Q: What does r²SCAN molecular dynamics give for the recoil ejection of F from the surface of F/Al(110) at a coverage of 1.1 atoms/nm² (outermost F coordinated to 1 Al of the surface, one run after a 6.581 eV kick straight out along the normal, lateral cell area 0.90 nm², 0 K) (remark: the fragment may still share charge with the slab where its flight was stopped)?
A: The displacement of F along the outward surface normal after 6.87 fs is 0.54 Å, the displacement of F along the outward surface normal after 14.92 fs is 1.07 Å, the displacement of F along the outward surface normal after 22.86 fs is 1.51 Å, the displacement of F along the outward surface normal after 34.17 fs is 2.04 Å, the displacement of F along the outward surface normal after 47.46 fs is 2.58 Å and the displacement of F along the outward surface normal after 59.46 fs is 3.02 Å.